| Crystal | Space group | Theory | Result |
|---|---|---|---|
| Ba2In2O5 | Pmm2 | r²SCAN | per-axis rms displacement of Ba atoms from equilibrium at 0 K 0.037 Å; per-axis rms displacement of In atoms from equilibrium at 0 K 0.036 Å; per-axis rms displacement of O atoms from equilibrium at 0 K 0.064 Å |
| CaSbF$_{5}$ | P2$_{1}$/c, no. 14 | r²SCAN | per-axis rms displacement of Ca atoms from equilibrium at 0 K 0.054 Å; per-axis rms displacement of Sb atoms from equilibrium at 0 K 0.038 Å; per-axis rms displacement of F atoms from equilibrium at 0 K 0.070 Å |
| Na$_{4}$MgGe$_{2}$Se$_{6}$ | C2, no. 5 | r²SCAN | per-axis rms displacement of Na atoms from equilibrium at 0 K 0.077 Å; per-axis rms displacement of Mg atoms from equilibrium at 0 K 0.066 Å; per-axis rms displacement of Ge atoms from equilibrium at 0 K 0.042 Å; per-axis rms displacement of Se atoms from equilibrium at 0 K 0.047 Å |
| Ca5Al6O14 | Cmc21 | r²SCAN | per-axis rms displacement of Ca atoms from equilibrium at 0 K 0.049 Å; per-axis rms displacement of Al atoms from equilibrium at 0 K 0.044 Å; per-axis rms displacement of O atoms from equilibrium at 0 K 0.057 Å |
| Pd$_{13}$Te$_{3}$ | Fd$\bar{3}$m, no. 227 | r²SCAN | per-axis rms displacement of Pd atoms from equilibrium at 0 K 0.042 Å; per-axis rms displacement of Te atoms from equilibrium at 0 K 0.040 Å |
| NbV$_{2}$Al | Fm$\bar{3}$m, no. 225 | r²SCAN | per-axis rms displacement of Nb atoms from equilibrium at 0 K 0.033 Å; per-axis rms displacement of V atoms from equilibrium at 0 K 0.041 Å; per-axis rms displacement of Al atoms from equilibrium at 0 K 0.048 Å |
| Ag7In | Fm-3m | r²SCAN | per-axis rms displacement of Ag atoms from equilibrium at 0 K 0.042 Å; per-axis rms displacement of In atoms from equilibrium at 0 K 0.040 Å |
| BaPr$_{2}$Sc$_{2}$O$_{7}$ | P4$_{2}$/mnm, no. 136 | r²SCAN | per-axis rms displacement of Ba atoms from equilibrium at 0 K 0.037 Å; per-axis rms displacement of Pr atoms from equilibrium at 0 K 0.032 Å; per-axis rms displacement of Sc atoms from equilibrium at 0 K 0.039 Å; per-axis rms displacement of O atoms from equilibrium at 0 K 0.059 Å |
| C$_{4}$H$_{8}$MnN$_{2}$O$_{6}$ | C2/c, no. 15 | r2SCAN+U+rVV10 | per-axis rms displacement of N atoms from equilibrium at 0 K 0.084 Å; per-axis rms displacement of H atoms from equilibrium at 0 K 0.151 Å; per-axis rms displacement of Mn atoms from equilibrium at 0 K 0.050 Å; per-axis rms displacement of C atoms from equilibrium at 0 K 0.073 Å; per-axis rms displacement of O atoms from equilibrium at 0 K 0.076 Å |
| BaNi(SO$_{4}$)$_{2}$ | C2/m, no. 12 | r2SCAN+U | per-axis rms displacement of Ba atoms from equilibrium at 0 K 0.041 Å; per-axis rms displacement of Ni atoms from equilibrium at 0 K 0.042 Å; per-axis rms displacement of S atoms from equilibrium at 0 K 0.042 Å; per-axis rms displacement of O atoms from equilibrium at 0 K 0.063 Å |
| LaAuSb | P6$_{3}$/mmc, no. 194 | r2SCAN+rVV10 | per-axis rms displacement of La atoms from equilibrium at 0 K 0.036 Å; per-axis rms displacement of Au atoms from equilibrium at 0 K 0.038 Å; per-axis rms displacement of Sb atoms from equilibrium at 0 K 0.037 Å |
| Zn$_{2}$NiSeO$_{6}$ | C2/c, no. 15 | r2SCAN+U | per-axis rms displacement of Zn atoms from equilibrium at 0 K 0.041 Å; per-axis rms displacement of Ni atoms from equilibrium at 0 K 0.038 Å; per-axis rms displacement of Se atoms from equilibrium at 0 K 0.031 Å; per-axis rms displacement of O atoms from equilibrium at 0 K 0.053 Å |
| Ca$_{2}$HfZrO$_{6}$ | P2$_{1}$/c, no. 14 | r²SCAN | per-axis rms displacement of Ca atoms from equilibrium at 0 K 0.049 Å; per-axis rms displacement of Hf atoms from equilibrium at 0 K 0.027 Å; per-axis rms displacement of Zr atoms from equilibrium at 0 K 0.032 Å; per-axis rms displacement of O atoms from equilibrium at 0 K 0.058 Å |
| LaB$_{2}$O$_{4}$Cl | P$\bar{1}$, no. 2 | r²SCAN | per-axis rms displacement of La atoms from equilibrium at 0 K 0.034 Å; per-axis rms displacement of B atoms from equilibrium at 0 K 0.054 Å; per-axis rms displacement of O atoms from equilibrium at 0 K 0.059 Å; per-axis rms displacement of Cl atoms from equilibrium at 0 K 0.060 Å |
| chromium diboride | P6$_{3}$/mmc, no. 194 | r²SCAN | per-axis rms displacement of Cr atoms from equilibrium at 0 K 0.034 Å; per-axis rms displacement of B atoms from equilibrium at 0 K 0.051 Å |
| pyrite-type GeN$_{2}$ | - | r²SCAN | per-axis rms displacement of Ge atoms from equilibrium at 0 K 0.031 Å; per-axis rms displacement of N atoms from equilibrium at 0 K 0.044 Å |